Simulation summary

PbCaF4 (R-3m), (0001) in-plane biaxial strain of +1% | DFT (PBEsol) (remark: without LO-TO splitting) | highest Γ-point phonon frequency 322 1/cm
ilmenite-type SnMnO3, external pressure of 6 GPa | PBEsol+U | maximum local spin moment 4.612 Bohr magnetons
Sn5Ge3C2 (Cm) | DFT (PBEsol) | formation energy 0.55 eV per atom
ordered ZnS0.5Se0.5 (P3m1), P3m1-type order, 12% pairs of dissimilar atoms | DFT (PBE) | cell volume per atom 21.9 A^3/atom